We ran HSE06 on orthorhombic Cd4SSe2Te (Amm2) (external pressure of 2 GPa) and found that its calculated direct gap E_g,dir is 1.126 eV.